Within ωB97X-D3(BJ), gaseous RhBr3⁺ (quartet, cation of: rhodium tribromide) (remark: a ground state's spin is unsure; the ion may have a lower form) is found to have a smallest rhodium–bromine internuclear separation (central atom to ligand) of 2.225 angstrom, a longest center-to-ligand Rh–Br distance of 2.260 angstrom, a smallest Br–Rh–Br bond angle of 106 deg and a largest ∠Br–Rh–Br of 149 deg.